HSE06 on r2SCAN geometries predicts that an O atom (bonded to 2 In and 2 Zn; to 3 In and 1 Zn without the defect; 2.24 Å from the defect) at an O vacancy (charge +2; the missing O was bonded to 2 In and 2 Zn; nearest metals Zn at 2.0 Å, Zn at 2.4 Å, In at 2.4 Å, In at 2.7 Å and Zn at 3.0 Å) in amorphous InGaZnO_x (In/Ga/Zn molar ratio 5/1/6) (remark: such values missed their lab check; a learned potential made the glass) has a NQCC C_Q for ¹⁷O of 1.89 MHz.

transition-state theory on optB88-vdW//r2SCAN+rVV10 predicts that the reaction Hf(NMe2)4 → C8H23HfN4* + H* (by C-H scission; Hf(NMe2)4 = tetrakis(dimethylamido)hafnium) at a full inhibitor layer of 2,2,6,6-tetramethyl-3,5-heptanedione (enol) (bound by Hthd → C11H19O2* + ½ H2; 1.9 per nm²), less one molecule per cell, on Ru(0001) (clean surface) (1.57 nm² supercell, gas pressure 10 Pa) (remark: not checked against measurements; assumes that the H is carried off; with estimated vibrations) has a log10 of net reaction events per site per second at 150 °C, disregarding competing reactions of 4.1, a log10 of net reaction events per site per second at 250 °C, disregarding competing reactions of 3.4 and a log10 of net reaction events per site per second at 350 °C, disregarding competing reactions of 1.9.